Computed values

When an ordered monolayer of the sulfonic acid C4H10O3S (R-SO3H → RSO3* + ½ H2, R = butyl) on bare Ni(111) (3.21 molecules per nm², 1 per cell) is calculated with BEEF-vdW on rev-vdW-DF2 geometries (remark: not checked against measurements; uncertain by about 0.2 μB), the FM slab spin moment difference, coated minus uncoated is 0.2 μB per molecule.